Simulation summary

cristobalite-type boron phosphate (I4̄), at 4.5 GPa by PBE0@PBE → calculated smallest direct gap 10.96 eV
MoRuTi₂ (P4/mmm) by LDA → density of states within about 0.2 eV of the Fermi level 0.768 states/eV per atom, mean Fermi velocity 4.944 10⁵ m/s